Calculated properties

compound	space group	method	shear modulus of elasticity [GPa]	Young's modulus [GPa]	Poisson ratio	calculated density [g/cm3]	bulk modulus B [GPa]	universal anisotropy index A^U
triclinic CoSb₂O₃Br₂	P-1, #2	r2SCAN+U+rVV10	10.6	28.3	0.33	5.23	22.1	5.2
rhombohedral Y₂PtAl₃	R-3m, #166	r²SCAN	62.7	157	0.25	6.51	105	0.01
orthorhombic CaMg₄Ga₂	Cmmm, #65	r²SCAN	27.0	67.3	0.25	2.89	44.2	0.35
tetragonal WRu₃	I4/mmm, #139	r²SCAN	182	461	0.27	14.3	332	0.60